Simulation summary

InGa3Al2N6 (space group Cm) | PET-OMat-S (machine-learned potential) | volume per atom 12.0 Å³/atom
hexagonal LaH2F (space group P6/mmm) | DFT (PBEsol) (remark: doubtful) | hole conductivity effective mass (directional harmonic mean) 0.343 m₀
trigonal ordered Cd0.25Zn0.75S0.75Se0.25 (space group P3m1) | DFT (PBEsol) | hole conductivity effective mass (directional harmonic mean) 0.339 m₀ | shear modulus (VRH average) 26.13 GPa | Young's modulus E in the Hill approximation 69.62 GPa | elastic constant C11 104.3 GPa | elastic constant C12 52.83 GPa
zinc-blende GaSb (space group F-43m) | DFT (PBE) | bulk modulus B 45 GPa [lab value: bulk modulus 56 GPa (zincblende)]
Te2Ta2O9 (space group Fdd2), on the lattice of Te2V2O9 | HSE06 hybrid DFT | computed lowest direct band-gap energy E_dir 4.321 eV
tetragonal AuGaGeSe4 (space group I-4) | DFT (PBE) (remark: doubtful) | εs 15.8
Cs3LiGe4 (space group Pnma) | HSE06 hybrid DFT | computed band gap Eg 1.61 eV
monoclinic HfGeO4 (space group C2/m) | r2SCAN meta-GGA | εs 14.7
Pd2Ga (space group P-62m) | r2SCAN meta-GGA | ρ 10.62 g cm⁻³ | mean nearest-neighbour distance 2.579 Å | unit-cell edge length a 7.097 Å | c-axis lattice parameter 3.038 Å | mean first-shell distance ⟨R⟩ for the Pd site 2.802 Å
Pb3Zr2O7 (space group I4/mmm), at 3 GPa | DFT (PBE) | hole conductivity effective mass (directional harmonic mean) 0.504 m₀
TaTi2PtSi4 (space group Pmmm) | DFT (PBE) | electronic DOS in a window of about ±0.2 eV centered on the Fermi energy 0.782 states/eV per atom
KSnI2Br (space group Amm2), at 6 GPa | PET-OMat-S (machine-learned potential) | volume per atom 36.9 Å³/atom
NbSi5C6 (space group P3m1), +1.6% biaxial strain in the (0001) plane, other dimensions held | DFT (PBEsol) | electronic DOS in a window of about ±0.4 eV centered on the Fermi energy 0.194 states/eV per atom | energy relative to the unstrained structure 8.565 meV per atom | direction-averaged in-plane stress σip (positive for tension) 8.312 GPa
monoclinic ordered ScAl0.5Ga0.5O3 (space group Cm) | PET-OMat-S (machine-learned potential) | volume per atom 11.3 Å³/atom
trigonal ordered Ga0.5Al0.5N (space group P3m1), under biaxial strain of +0.8% in the (0001) plane | GLLB-SC | computed band gap Eg 4.39 eV
TiSiC2 (space group P3m1), +0.75% biaxial strain in the (0001) plane | r²SCAN+rVV10 | computed lowest direct band-gap energy E_dir 1.224 eV